Simulation summary

GaN(101̄0) surface passivated with one fluorine atom on every top-layer gallium and one hydrogen atom on every top-layer nitrogen, etch step *GaF + *NH + HF(g) + H2O(g) → *GaF-F + *NH-H + H2O(g) (HF splitting its H-F bond over GaF and NH, with H2O as the proton's relay), cell area 0.99 nm² by r2SCAN+rVV10 → length of the new gallium–fluorine bond in the reaction product 1.83 Å, length of the new nitrogen–hydrogen bond in the reaction product 1.03 Å
bare (110) surface of In₀.₅Ga₀.₅As, etch step *Ga + *AsH2 + HF(g) → *Ga-F + AsH3(g) (HF turning AsH2 into AsH3, with its F going to Ga; once the site has reacted with 2 HF), cell area 1.46 nm² by r2SCAN+rVV10 (remark: the alloy is an ordered stand-in) → length of the new gallium–fluorine bond in the reaction product 1.78 Å